Calculated properties

gas-phase ligand exchange Ti(CH3)2Cp2 + AlH3 → TiH(CH3)2Cp + AlH2Cp; transition-state theory with Eckart tunneling on PW6B95-D3(BJ)//ωB97X-D3(BJ) (remark: not checked against measurements); log₁₀ of the second-order rate constant (cm³ molecule⁻¹ s⁻¹) in the infinite-pressure limit at 100 °C -18.4; log₁₀ of the second-order rate constant (cm³ molecule⁻¹ s⁻¹) in the infinite-pressure limit at 200 °C -17.1; log₁₀ of the second-order rate constant (cm³ molecule⁻¹ s⁻¹) in the infinite-pressure limit at 300 °C -16.5; log₁₀ of the second-order rate constant (cm³ molecule⁻¹ s⁻¹) in the infinite-pressure limit at 400 °C -16.1
homogeneous gas reaction in which Pt(CH₃)₂(CO) oxidatively adds H₂O to afford PtH(CH₃)₂(OH)(CO); transition-state theory with Eckart tunneling on CCSD(T)//ωB97X-D3(BJ) (remark: the same calculation in ωB97M-V missed its lab check on rates; may be far slower at low pressure; its basis overbinds saddles with such heavy atoms, so the barrier is probably too low); log₁₀ of the second-order rate constant (cm³ molecule⁻¹ s⁻¹) in the infinite-pressure limit at 100 °C -28.0; log₁₀ of the second-order rate constant (cm³ molecule⁻¹ s⁻¹) in the infinite-pressure limit at 200 °C -25.0; log₁₀ of the second-order rate constant (cm³ molecule⁻¹ s⁻¹) in the infinite-pressure limit at 300 °C -22.9; log₁₀ of the second-order rate constant (cm³ molecule⁻¹ s⁻¹) in the infinite-pressure limit at 400 °C -21.4